When a neutral In vacancy (site 1 of 2) in InAlN2 in Pmn21 (32-atom cell) is calculated with r2SCAN, the total spin magnetic moment of the cell is 3 μB and the highest spin magnetic moment among all atomic sites is 0.650 μB.